Computed values

* CrGe<sub>2</sub> (P6<sub>2</sub>22, no. 180): HSE effective mass of electrons 1.21 m₀
* Hf<sub>3</sub>SnS<sub>8</sub> (P2, no. 3): HSE effective mass of electrons 0.58 m₀
* MgHgSi<sub>2</sub>As<sub>4</sub> (I-4, no. 82): r²SCAN effective mass of electrons 0.10 m₀
* MgScIrGe (F-43m, no. 216): MS0 (remark: doubtful: the gap is so narrow that the bands may be inverted) effective mass of electrons 0.48 m₀
* SnSi<sub>5</sub>C<sub>6</sub> (Pmm2, no. 25): HISS effective mass of electrons 0.28 m₀
* LiZnAsO<sub>4</sub> (I-4, no. 82): AM05 effective mass of electrons 0.46 m₀
* Li4ZnN2 (R-3m): vdW-DF2 effective mass of electrons 0.71 m₀
* AgInSiSe4 (I-4): r²SCAN effective mass of electrons 0.20 m₀
* K2TeO4 (I4/mmm): DFT-LDA effective mass of electrons 0.61 m₀
* Rb2CsTeH (P4/mmm): r²SCAN effective mass of electrons 0.43 m₀
* K<sub>2</sub>PdF<sub>3</sub>Br (Amm2, no. 38): GGA-PBEsol effective mass of electrons 1.20 m₀
* SnV<sub>2</sub>O<sub>6</sub> (C2/c, no. 15): HSE (remark: doubtful) effective mass of electrons 1.36 m₀